Calculated properties

We ran r²SCAN+U on CrSr3Sb2O9 in P-3m1, trigonal and found that its E_f is -2.46 eV atom⁻¹.

We ran r²SCAN on Li4Np3VSe8 in R-3m and found that its minimum V–Se interatomic distance is 2.75 angstrom, its minimum Li–Se interatomic distance is 2.80 angstrom and its minimum Np–Se interatomic distance is 2.88 angstrom.

When Ga2CaI8 in C2/m, monoclinic is calculated with r²SCAN+rVV10, the E_hull is 9 meV/atom, the E_coh per atom is 2.70 eV atom⁻¹, the density is 4.19 g cm⁻³ and the SOC-corrected formation energy is -0.876 eV atom⁻¹.

When Cs4GeTe6 in P2_1/c, monoclinic is calculated with HSE, the calculated energy band gap is 1.67 eV.

When HfVB4 in Immm is calculated with r²SCAN, the magnetization M is 0.12 μB per atom.

When IrZnSr2O6 in I4/m, tetragonal is calculated with r²SCAN, the hole eff. mass (ab plane) is 1.9 mₑ and the hole effective mass along the c axis is 2.6 mₑ.

When AgPtSr4 in C2/c, monoclinic is calculated with r²SCAN, the minimum Sr–Pt interatomic distance is 2.95 angstrom and the minimum Sr–Ag interatomic distance is 3.27 angstrom.

We ran r²SCAN+rVV10 on AmCdCsTe3 in Cmcm, orthorhombic and found that its g(EF) is 0.43 per eV per atom.

We ran r²SCAN on CdPbAg2F8 in I-4m2, tetragonal and found that its cell volume per atom is 13.8 Å³ per atom.

When zircon-type lanthanum orthophosphate is calculated with r²SCAN, the ΔE(VB1–VB2) is 0.00 eV.

When MoVBaO6 in C2, monoclinic is calculated with HSE, the calculated energy band gap is 2.51 eV.

We ran r²SCAN on Pt7Sc4Si2 in Pbam, orthorhombic and found that its cell volume per atom is 16.2 Å³ per atom.

When Pt5SiAs in P4/mmm is calculated with r²SCAN, the elastic constant C11 is 282 GPa, the elastic constant C12 is 219 GPa, the elastic constant C13 is 169 GPa, the elastic constant C33 is 266 GPa, the elastic constant C44 is 0.4 GPa and the elastic constant C66 is 114 GPa.

We ran r²SCAN on Ti6CrSn2 in P-62m and found that its ΘCW is -636 K.

When C8H10FeN4O6S2 in P-1, triclinic is calculated with r²SCAN+rVV10, the E(VB) − E(VB−1) in the spin channel of the valence-band maximum is 1.42 eV and the energy separation between the spin-up and spin-down valence-band maxima is 1.15 eV.

When MgAg6Zn2 in C2/c is calculated with r²SCAN, the average Bader volume of Mg is 6.1 Å³, the average Bader volume of Ag is 19.5 Å³ and the average Bader volume of Zn is 13.8 Å³.

When SnAlPd2Sr in P4/nmm, tetragonal is calculated with r²SCAN, the ρλ figure of merit along the worst transport axis is 19.5 ×10⁻¹⁶ Ω m².

We ran r²SCAN+rVV10 on La3Te5 in P6_3/mcm, hexagonal and found that its average Bader volume of La is 22.8 Å³ and its average Bader volume of Te is 38.6 Å³.

We ran r²SCAN on Hf4C2AsS in P-6m2, hexagonal and found that its density of states at the Fermi level with spin-orbit coupling is 0.31 per eV per atom.

When YSmRb2Te4 in P2/m, monoclinic is calculated with r²SCAN+rVV10 shifted to the HSE06 gap, the refractive index extrapolated to infinite wavelength is 2.47, the optical permittivity ε_opt is 6.11, the refractive index n (λ = 589 nm) is 2.78, the birefringence in the long-wavelength limit is 0.154, the birefringence at 589 nm is 0.291 and the photon energy at which the direct absorption coefficient reaches 1 μm⁻¹ is 2.76 eV.

We ran r²SCAN+rVV10 on ZrU2K3S6 in C2/m, monoclinic and found that its E_f is -1.76 eV atom⁻¹.

When K2NpGeS4 in P2/m is calculated with r²SCAN+rVV10, the m*h,a is 0.40 mₑ, the effective hole mass parallel to b is 3.2 mₑ and the mh* (⊥ ab plane) is 21 mₑ.

We ran r²SCAN on BiSnIn6 in P4/mmm, tetragonal and found that its cell volume per atom is 27.5 Å³ per atom.

We ran r²SCAN+rVV10 on C40H28N2NiO6 in P-1, triclinic and found that its magnetization M is 0.03 μB per atom.

When Np-237 Mossbauer data on Np2MgRb2Se6 in C2/m, monoclinic is calculated with r²SCAN+rVV10, the Np Mössbauer shift δ (w.r.t. NpAl2) is -2 mm/s.

We ran r²SCAN on ZnPtNiZr in F-43m, cubic and found that its unscreened plasma frequency is 3.12 eV, its rms Fermi velocity ⟨v_F²⟩^(1/2) is 3.76 ×10⁵ m/s and its product of electrical resistivity ρ and carrier mean free path λ is 19.8 ×10⁻¹⁶ Ω m².

We ran r²SCAN on Pd8SiP2 in C2/m, monoclinic and found that its unscreened plasma frequency is 4.24 eV, its rms Fermi velocity ⟨v_F²⟩^(1/2) is 5.33 ×10⁵ m/s, its product of electrical resistivity ρ and carrier mean free path λ is 15.5 ×10⁻¹⁶ Ω m², its ħω_p,min is 3.39 eV, its maximum plasma frequency is 4.69 eV and its best-axis ρλ is 13.6 ×10⁻¹⁶ Ω m².

We ran r²SCAN+rVV10 on TiK2Te2S in C2/c, monoclinic and found that its average Bader volume of K is 23.0 Å³, its average Bader volume of Ti is 11.3 Å³, its average Bader volume of Te is 50.4 Å³ and its average Bader volume of S is 39.6 Å³.

When SnLa2CaO in P4/mmm, tetragonal is calculated with r²SCAN+rVV10, the bulk modulus B is 68.2 GPa.

We ran r²SCAN on Cu3Ni in Pmmn, orthorhombic and found that its G is 61.5 GPa, its Young's modulus E is 166 GPa, its Poisson's ratio (μ) is 0.35, its density is 9.28 g cm⁻³, its bulk modulus B is 179 GPa and its A^U is 0.45.

When Mn3KCs2Cl9 in R3m, rhombohedral is calculated with r²SCAN+U+rVV10, the minimum Mn–Cl interatomic distance is 2.50 angstrom, the minimum K–Cl interatomic distance is 3.55 angstrom and the minimum Cs–Cl interatomic distance is 3.58 angstrom.

We ran r²SCAN+rVV10 on C11H9BrO4 in P2_1, monoclinic and found that its occupation n_2p per C atom is 2.6, its occupied C 2p band center relative to the valence band maximum is -5.76 eV, its occupation n_1s per H atom is 0.7, its occupied H 1s band center relative to the valence band maximum is -6.13 eV, its occupation n_2p per O atom is 4.3 and its occupied O 2p band center relative to the valence band maximum is -5.03 eV.